Simulation summary

## triclinic Sr3Pd4Sn7 in P-1, silver on the palladium site (5-fold site), substituted fraction x = 1/8
hybrid DFT (HSE06) results
electronic density of states near the Fermi level (within about 0.4 eV): 0.378 states/eV per atom

## orthorhombic CaAu2Al in Pnma
hybrid DFT (HSE06) results
electronic density of states near the Fermi level (within about 0.4 eV): 0.278 states/eV per atom

## orthorhombic Sr2Pt3NiAl4 in C222, lanthanum on the strontium site, substituted fraction x = 1/6
DFT (r2SCAN) results
electronic density of states near the Fermi level (within about 0.4 eV): 0.534 states/eV per atom

## tetragonal HfPd9Sn2 in P4/mmm, zinc on the tin site, substituted fraction x = 1/4
HISS results
electronic density of states near the Fermi level (within about 0.4 eV): 0.189 states/eV per atom

## trigonal Sr3PdSn3Bi2 in P31m, neutral tin vacancy, 27-atom supercell
DFT (LDA) results
electronic density of states near the Fermi level (within about 0.4 eV): 0.436 states/eV per atom

## TaNb2Ru5 in Pbam
BEEF-vdW results
electronic density of states near the Fermi level (within about 0.4 eV): 0.574 states/eV per atom

## hexagonal TaMo3S6Se2 in P-6m2, neutral selenium vacancy, 48-atom supercell
TM results
electronic density of states near the Fermi level (within about 0.4 eV): 0.184 states/eV per atom

## V3S2, titanium on the vanadium site (13-fold site) in a sheet, Ti doping level: 16.7%
DFT (PBEsol) results
electronic density of states near the Fermi level (within about 0.4 eV): 0.683 states/eV per atom

## YScSe2 in P4/mmm
DFT (PBEsol) results
electronic density of states near the Fermi level (within about 0.4 eV): 0.589 states/eV per atom

## monoclinic TaMo3Se6Te2 in Cm
DFT (LDA) results
electronic density of states near the Fermi level (within about 0.4 eV): 0.387 states/eV per atom

## rhombohedral CaCu3S3 in R-3, neutral sulfur vacancy, 28-atom supercell
DFT (PBEsol) results
electronic density of states near the Fermi level (within about 0.4 eV): 0.448 states/eV per atom

## Mg2Sc3Ag in P4/mmm, Li substituting for Ag, 11.1% Li
r2SCAN+rVV10 results
electronic density of states near the Fermi level (within about 0.4 eV): 0.935 states/eV per atom

## cubic Cs2KVCl6 in Fm-3m, manganese on the vanadium site, substituted fraction x = 1/4
vdW-DF-C09 results
remark: doubtful: the average over energy may be far from the value at the Fermi level itself, and can even change the other way
electronic density of states near the Fermi level (within about 0.4 eV): 0.380 states/eV per atom

## tetragonal PdIn6 in P4/mmm, tin on the indium site (site 1 of 3), substituted fraction x = 1/24
r2SCAN+SOC results
electronic density of states near the Fermi level (within about 0.4 eV): 0.436 states/eV per atom

## tetragonal Ni5AlSe2 in I4/mmm
r2SCAN+rVV10 results
electronic density of states near the Fermi level (within about 0.4 eV): 0.516 states/eV per atom

## ZrTiGeSi3 in C2221
vdW-DF3-opt2 results
electronic density of states near the Fermi level (within about 0.4 eV): 0.391 states/eV per atom